Calculated properties

an extra Ir atom in amorphous Y2O3, charge +2, mean over cells' lowest sites | DFT-r2SCAN (remark: this method missed its lab check; a learned potential made the glass) | distance from Ir to its nearest neighbor: 1.95 Å
Ir interstitial in a-Al2SiO5, charge state q = +2, lowest-energy site per supercell, averaged over supercells | DFT-r2SCAN (remark: this method missed its lab check; a learned potential made the glass) | distance from Ir to its nearest neighbor: 2.03 Å
Ir interstitial in a-Ta3N5, charge state q = +2, lowest-energy site per supercell, averaged over supercells | DFT-r2SCAN (remark: this method missed its lab check; a learned potential made the glass; charge or spin leaves the guest in some cells) | distance from Ir to its nearest neighbor: 2.01 Å
Ir interstitial in a-Na2Si2O5, charge state q = +1, lowest-energy site per supercell, averaged over supercells | DFT-r2SCAN (remark: this method missed its lab check; a learned potential made the glass) | distance from Ir to its nearest neighbor: 2.04 Å
isolated Ir atom dissolved in bond-switching-generated amorphous SiO2 of standard density, charge state q = +3, lowest-energy site per supercell, averaged over supercells | DFT-r2SCAN (remark: this method missed its lab check; the glass is a bond-switching model) | distance from Ir to its nearest neighbor: 2.00 Å